{"formula": "wurtzite GaN", "sg": "P63mc", "case": "In on Ga's site next to a vacancy of Ga, charge -2, spin 1/2, about Cs symmetry, nucleus: Ga with 4 N at 1.90 to 1.97 Å, 1.9 Å from the atom with the most spin, mean of 2 alike", "xc": "PBEsol on HSE06 geometries", "remark": "the isotropic part lacks core polarization", "isotropic ⁶⁹Ga hyperfine coupling a [MHz]": -64.7, "axial ⁶⁹Ga hyperfine coupling b (A∥ = a + 2b) [MHz]": 0.11}